DFT results

anatase TiO2 with 2 Nd for Ti and 1 O vacancy in 16 formula units, lowest arrangement found, stress-free, space group P1, the ideal anatase cell's axes a ≤ b, single domain at 0 K and fixed strain by GGA-PBEsol (remark: the same calculation in r2SCAN+rVV10 missed its lab check; functionals disagree over twofold along one direction; the cell is polar, so this may be a frozen ferroelectric's response) -> minimum eigenvalue of the total (electronic + ionic) dielectric tensor 23.3, intermediate principal component of the diagonalized static dielectric tensor 35.9, maximum principal static relative permittivity 51.6
(In + F)-doped rutile TiO2 (8-f.u. cell, 1 Ti replaced with In, 1 O replaced with F), minimum-energy arrangement among those tried, cell and ions relaxed to zero stress, Cm, a ≤ b along the undistorted rutile axes, single-domain state, fixed cell, 0 K by DFT-LDA (remark: the same calculation in r2SCAN+rVV10 missed its lab check; undoped rutile TiO2 comes out much too soft) -> minimum eigenvalue of the total (electronic + ionic) dielectric tensor 64.8, intermediate principal component of the diagonalized static dielectric tensor 123, maximum principal static relative permittivity 125
8-formula-unit BaTiO3 perovskite supercell with 2 Zr substituted for Ti, one quasi-random cell, stress-free, space group Cm, pseudocubic axes a ≤ b ≤ c, single domain at 0 K and fixed strain by DFT-LDA (remark: the same calculation in r2SCAN+rVV10 missed its lab check; the cell is polar, so this may be a frozen ferroelectric's response) -> minimum eigenvalue of the total (electronic + ionic) dielectric tensor 28.5, intermediate principal component of the diagonalized static dielectric tensor 58.1, maximum principal static relative permittivity 64.6
SrTiO3 (perovskite), (111) film clamped to the lattice of SrRuO3, space group C2/c, pseudocubic axes a ≤ b ≤ c, single domain at 0 K and fixed strain by DFT-LDA (remark: the same calculation in r2SCAN+rVV10 missed its lab check; a very soft mode makes the permittivity uncertain normal to the film; functionals disagree over twofold along one direction; functionals disagree on whether it's polar; its symmetry isn't settled; omits the quantum motion that keeps real SrTiO3 non-polar) -> minimum eigenvalue of the total (electronic + ionic) dielectric tensor 530, intermediate principal component of the diagonalized static dielectric tensor 1150, maximum principal static relative permittivity 9070
rutile TiO2 with 1 Mg for Ti and 2 F for O in 8 formula units, lowest arrangement found, stress-free, space group C2/m, the ideal rutile cell's axes a ≤ b, single domain at 0 K and fixed strain by r²SCAN+rVV10 with PBEsol's Born charges and ε∞ (remark: this method missed its lab check; functionals disagree over twofold along one direction; undoped rutile TiO2 comes out much too soft) -> minimum eigenvalue of the total (electronic + ionic) dielectric tensor 42.5, intermediate principal component of the diagonalized static dielectric tensor 100, maximum principal static relative permittivity 193
RP-type layered perovskite Sr3Ti2O7, (001) film at +2% biaxial strain, space group Fmm2, the ideal Ruddlesden-Popper cell's axes a ≤ b, single domain at 0 K and fixed strain by r²SCAN+rVV10 with PBEsol's Born charges and ε∞ (remark: this method missed its lab check; functionals give different space groups; the cell is polar, so this may be a frozen ferroelectric's response) -> minimum eigenvalue of the total (electronic + ionic) dielectric tensor 23.6, intermediate principal component of the diagonalized static dielectric tensor 91.1, maximum principal static relative permittivity 179
NdAlO3 (perovskite), R-3c, fully optimized at zero pressure, pseudocubic axes ordered a ≤ b ≤ c, single-domain fixed-cell response at 0 K by r²SCAN+rVV10 with PBEsol's Born charges and ε∞ (remark: functionals give different space groups) -> minimum eigenvalue of the total (electronic + ionic) dielectric tensor 20.0, intermediate principal component of the diagonalized static dielectric tensor 20.0, maximum principal static relative permittivity 28.9
4-formula-unit SrTiO3 perovskite supercell with 1 Ba substituted for Sr, (001) film at +2% biaxial strain, space group Pm, pseudocubic axes a ≤ b, single domain at 0 K and fixed strain by GGA-PBEsol (remark: the same calculation in r2SCAN+rVV10 missed its lab check; functionals give different space groups; for one orientation of the dopants; the cell is polar, so this may be a frozen ferroelectric's response; omits the quantum motion that keeps real SrTiO3 non-polar) -> minimum eigenvalue of the total (electronic + ionic) dielectric tensor 35.4, intermediate principal component of the diagonalized static dielectric tensor 73.6, maximum principal static relative permittivity 104
Ruddlesden-Popper Ba3Ti2O7, (001) film at +2% biaxial strain, space group Fmm2, the ideal Ruddlesden-Popper cell's axes a ≤ b, single domain at 0 K and fixed strain by r²SCAN+rVV10 with PBEsol's Born charges and ε∞ (remark: this method missed its lab check) -> minimum eigenvalue of the total (electronic + ionic) dielectric tensor 23.2, intermediate principal component of the diagonalized static dielectric tensor 24.1, maximum principal static relative permittivity 37.7
rutile TiO2 with 1 Al for Ti and 1 Ta for Ti in 8 formula units, lowest arrangement found, (001) film at 0% biaxial strain, space group Cm, the ideal rutile cell's axes a ≤ b, single domain at 0 K and fixed strain by r²SCAN+rVV10 with PBEsol's Born charges and ε∞ (remark: this method missed its lab check; the cell is polar, so this may be a frozen ferroelectric's response; undoped rutile TiO2 comes out much too soft) -> minimum eigenvalue of the total (electronic + ionic) dielectric tensor 85.3, intermediate principal component of the diagonalized static dielectric tensor 88.9, maximum principal static relative permittivity 146
RP-type layered perovskite Ca2TiO4, stress-free, space group Pbca, the ideal Ruddlesden-Popper cell's axes a ≤ b, single domain at 0 K and fixed strain by DFT-LDA (remark: the same calculation in r2SCAN+rVV10 missed its lab check) -> minimum eigenvalue of the total (electronic + ionic) dielectric tensor 17.5, intermediate principal component of the diagonalized static dielectric tensor 58.1, maximum principal static relative permittivity 69.5
Be-doped rock-salt MgO (2 Be replacing Mg in 16 formula units), one quasi-random cell, (111) film at 0% biaxial strain, space group Cm, pseudocubic axes a ≤ b ≤ c, single domain at 0 K and fixed strain by DFT-LDA (remark: the same calculation in r2SCAN+rVV10 missed its lab check; r2SCAN+rVV10 misses the rise in permittivity seen in real (Be,Mg)O films) -> minimum eigenvalue of the total (electronic + ionic) dielectric tensor 9.20, intermediate principal component of the diagonalized static dielectric tensor 9.99, maximum principal static relative permittivity 10.4
Al-doped rutile TiO2 with 2 Al replacing Ti and 1 O vacancy per 8 formula units, epitaxial (101) film at +2% biaxial strain, lowest in energy of the configurations tested, P1, referred to ideal rutile axes, mechanically clamped monodomain at 0 K by GGA-PBEsol (remark: the same calculation in r2SCAN+rVV10 missed its lab check; the cell is polar, so this may be a frozen ferroelectric's response; undoped rutile TiO2 comes out much too soft) -> minimum eigenvalue of the total (electronic + ionic) dielectric tensor 23.2, intermediate principal component of the diagonalized static dielectric tensor 32.9, maximum principal static relative permittivity 94.9
rutile-type TiO2 with 1 Sn substituted for Ti per 8 formula units, single-domain (110)-oriented film, pseudomorphic on SnO2, Cm symmetry, axes of the ideal rutile cell with a ≤ b, at 0 K and constant strain by r²SCAN+rVV10 with PBEsol's Born charges and ε∞ (remark: this method missed its lab check; the cell is polar, so this may be a frozen ferroelectric's response; undoped rutile TiO2 comes out much too soft) -> minimum eigenvalue of the total (electronic + ionic) dielectric tensor 50.1, intermediate principal component of the diagonalized static dielectric tensor 74.9, maximum principal static relative permittivity 81.7
Sr-doped rock-salt MgO (2 Sr replacing Mg in 16 formula units), one quasi-random cell, stress-free, space group Fmmm, pseudocubic axes a ≤ b ≤ c, single domain at 0 K and fixed strain by DFT-LDA (remark: the same calculation in r2SCAN+rVV10 missed its lab check; r2SCAN+rVV10 misses the rise in permittivity seen in real (Be,Mg)O films) -> minimum eigenvalue of the total (electronic + ionic) dielectric tensor 14.2, intermediate principal component of the diagonalized static dielectric tensor 17.1, maximum principal static relative permittivity 18.5
anatase TiO2 with 1 Al for Ti and 1 Cl for O in 16 formula units, lowest arrangement found, stress-free, space group P1, the ideal anatase cell's axes a ≤ b, single domain at 0 K and fixed strain by DFT-LDA (remark: the same calculation in r2SCAN+rVV10 missed its lab check; the cell is polar, so this may be a frozen ferroelectric's response) -> minimum eigenvalue of the total (electronic + ionic) dielectric tensor 25.3, intermediate principal component of the diagonalized static dielectric tensor 44.5, maximum principal static relative permittivity 73.5
Sc-doped rutile TiO2 with 2 Sc replacing Ti and 1 O vacancy per 8 formula units, most stable configuration found, pseudomorphic (110) film on MoO2, Cm symmetry, parent rutile axes a ≤ b, monodomain, 0 K, fixed strain by GGA-PBEsol (remark: the same calculation in r2SCAN+rVV10 missed its lab check; for one orientation of the dopants; undoped rutile TiO2 comes out much too soft) -> minimum eigenvalue of the total (electronic + ionic) dielectric tensor 10.1, intermediate principal component of the diagonalized static dielectric tensor 24.6, maximum principal static relative permittivity 47.3
(Ga + Cl)-doped rutile TiO2 (8-f.u. cell, 2 Ti replaced with Ga, 2 O replaced with Cl), minimum-energy arrangement among those tried, cell and ions relaxed to zero stress, Cm, a ≤ b along the undistorted rutile axes, single-domain state, fixed cell, 0 K by GGA-PBEsol (remark: the same calculation in r2SCAN+rVV10 missed its lab check; the cell is polar, so this may be a frozen ferroelectric's response; undoped rutile TiO2 comes out much too soft) -> minimum eigenvalue of the total (electronic + ionic) dielectric tensor 19.8, intermediate principal component of the diagonalized static dielectric tensor 44.9, maximum principal static relative permittivity 50.0
perovskite SrTiO3 with 2 Y for Ti and 1 O vacancy in 4 formula units, lowest arrangement found, stress-free, space group Pm, pseudocubic axes a ≤ b ≤ c, single domain at 0 K and fixed strain by GGA-PBEsol (remark: the same calculation in r2SCAN+rVV10 missed its lab check; omits the quantum motion that keeps real SrTiO3 non-polar) -> minimum eigenvalue of the total (electronic + ionic) dielectric tensor 16.9, intermediate principal component of the diagonalized static dielectric tensor 20.0, maximum principal static relative permittivity 28.0
rock-salt MgO with 1 Be for Mg in 16 formula units, (001) film at -1% biaxial strain, space group Cm, pseudocubic axes a ≤ b, single domain at 0 K and fixed strain by DFT-LDA (remark: the same calculation in r2SCAN+rVV10 missed its lab check; r2SCAN+rVV10 misses the rise in permittivity seen in real (Be,Mg)O films) -> minimum eigenvalue of the total (electronic + ionic) dielectric tensor 9.20, intermediate principal component of the diagonalized static dielectric tensor 9.78, maximum principal static relative permittivity 11.0
Mg-doped rutile TiO2 with 1 Mg replacing Ti and 1 O vacancy per 8 formula units, lowest-energy arrangement considered, -2% biaxial epitaxial strain, (110) film, space group Cm, ideal rutile axes ordered a ≤ b, single-domain state at 0 K with strain held fixed by GGA-PBEsol (remark: the same calculation in r2SCAN+rVV10 missed its lab check; for one orientation of the dopants; the cell is polar, so this may be a frozen ferroelectric's response; undoped rutile TiO2 comes out much too soft) -> minimum eigenvalue of the total (electronic + ionic) dielectric tensor 31.7, intermediate principal component of the diagonalized static dielectric tensor 43.9, maximum principal static relative permittivity 77.4
a (111) superlattice of perovskite SrTiO3 and LaScO3, 3 and 1 cation planes in turn, stress-free, space group P1, pseudocubic axes a ≤ b ≤ c, single domain at 0 K and fixed strain by r²SCAN+rVV10 with PBEsol's Born charges and ε∞ (remark: this method missed its lab check; a very soft mode makes the permittivity uncertain normal to the layers; the cell is polar, so this may be a frozen ferroelectric's response; its symmetry isn't settled; omits the quantum motion that keeps real SrTiO3 non-polar) -> minimum eigenvalue of the total (electronic + ionic) dielectric tensor 70.9, intermediate principal component of the diagonalized static dielectric tensor 78.5, maximum principal static relative permittivity 97.5
rutile TiO2 with 2 Dy for Ti and 1 O vacancy in 16 formula units, lowest arrangement found, stress-free, space group P1, the ideal rutile cell's axes a ≤ b, single domain at 0 K and fixed strain by r²SCAN+rVV10 with PBEsol's Born charges and ε∞ (remark: this method missed its lab check; the rutile cell is partly reconstructed; the rutile cell can't hold a distortion that may lower it; the cell is polar, so this may be a frozen ferroelectric's response; undoped rutile TiO2 comes out much too soft) -> minimum eigenvalue of the total (electronic + ionic) dielectric tensor 35.9, intermediate principal component of the diagonalized static dielectric tensor 79.8, maximum principal static relative permittivity 135
rutile TiO2 with 1 Ti replaced by Al and 1 interstitial hydrogen in a supercell of 8 formula units, (101) layer lattice-matched by strain to RuO2, lowest in energy of the arrangements tried, space group P1, parent rutile cell axes, single domain under constant strain at 0 K by r²SCAN+rVV10 with PBEsol's Born charges and ε∞ (remark: this method missed its lab check; for one orientation of the dopants; undoped rutile TiO2 comes out much too soft) -> minimum eigenvalue of the total (electronic + ionic) dielectric tensor 65.4, intermediate principal component of the diagonalized static dielectric tensor 116, maximum principal static relative permittivity 127
V/N co-substituted anatase TiO2 with 1 V on the Ti sublattice and 1 N on the O sublattice per 8 f.u., lowest-energy ordering found, stress-free Cm structure, ideal anatase setting with a ≤ b, clamped single-domain response at 0 K by DFT-LDA (remark: the same calculation in r2SCAN+rVV10 missed its lab check) -> minimum eigenvalue of the total (electronic + ionic) dielectric tensor 27.4, intermediate principal component of the diagonalized static dielectric tensor 49.9, maximum principal static relative permittivity 50.4
a (001) superlattice of rutile TiO2 and ZrO2, 3 and 1 cation planes in turn, stress-free, space group Imma, the ideal rutile cell's axes a ≤ b, single domain at 0 K and fixed strain by GGA-PBEsol (remark: the same calculation in r2SCAN+rVV10 missed its lab check; undoped rutile TiO2 comes out much too soft) -> minimum eigenvalue of the total (electronic + ionic) dielectric tensor 35.8, intermediate principal component of the diagonalized static dielectric tensor 102, maximum principal static relative permittivity 307
SrSnO3 (perovskite), Pnma, relaxed to zero stress, pseudocubic a ≤ b ≤ c, monodomain, T = 0 K, strain held fixed by GGA-PBEsol -> minimum eigenvalue of the total (electronic + ionic) dielectric tensor 15.8, intermediate principal component of the diagonalized static dielectric tensor 17.5, maximum principal static relative permittivity 18.0
BaTiO3 perovskite with 2 Y on Ti sites and 1 oxygen vacancy per 8 f.u., 0 K clamped monodomain response, lowest-energy atomic arrangement found, zero-stress geometry in P1, axes apc ≤ bpc ≤ cpc by GGA-PBEsol (remark: the same calculation in r2SCAN+rVV10 missed its lab check) -> minimum eigenvalue of the total (electronic + ionic) dielectric tensor 24.2, intermediate principal component of the diagonalized static dielectric tensor 29.5, maximum principal static relative permittivity 30.6
(Ca + F)-doped rutile TiO2 (16-f.u. cell, 1 Ti replaced with Ca, 2 O replaced with F), stress-free P1 phase, most stable arrangement tested, ideal rutile frame with a ≤ b, single-domain state at fixed strain and 0 K by GGA-PBEsol (remark: the same calculation in r2SCAN+rVV10 missed its lab check; the rutile cell can't hold a distortion that may lower it; undoped rutile TiO2 comes out much too soft) -> minimum eigenvalue of the total (electronic + ionic) dielectric tensor 68.0, intermediate principal component of the diagonalized static dielectric tensor 234, maximum principal static relative permittivity 345
rutile TiO2 with 1 Ti replaced by Al and 1 interstitial hydrogen in a supercell of 8 formula units, lowest-energy configuration sampled, (001) thin film at -2% biaxial epitaxial strain, space group P1, axes referred to ideal rutile with a ≤ b, monodomain at 0 K and constant strain by DFT-LDA (remark: the same calculation in r2SCAN+rVV10 missed its lab check; undoped rutile TiO2 comes out much too soft) -> minimum eigenvalue of the total (electronic + ionic) dielectric tensor 61.0, intermediate principal component of the diagonalized static dielectric tensor 101, maximum principal static relative permittivity 109
(Sc, W) co-doped anatase TiO2 (2 Sc_Ti + 1 W_Ti in 16 f.u.), most stable configuration found, cell and ions fully relaxed, P-4m2 symmetry, ideal anatase axes (a ≤ b), single-domain response at fixed strain, T = 0 K by r²SCAN+rVV10 with PBEsol's Born charges and ε∞ (remark: this method missed its lab check; a very soft mode makes the permittivity uncertain along one axis; functionals give different space groups) -> minimum eigenvalue of the total (electronic + ionic) dielectric tensor 23.4, intermediate principal component of the diagonalized static dielectric tensor 173, maximum principal static relative permittivity 173
Sr-doped rock-salt MgO (4 Sr replacing Mg in 16 formula units), single SQS cell clamped at its stress-free shape and volume, P1 space group, pseudocubic setting with a ≤ b ≤ c, one domain, T = 0 K by r²SCAN+rVV10 with PBEsol's Born charges and ε∞ (remark: this method missed its lab check; the cell is polar, so this may be a frozen ferroelectric's response; r2SCAN+rVV10 misses the rise in permittivity seen in real (Be,Mg)O films) -> minimum eigenvalue of the total (electronic + ionic) dielectric tensor 22.3, intermediate principal component of the diagonalized static dielectric tensor 38.5, maximum principal static relative permittivity 44.9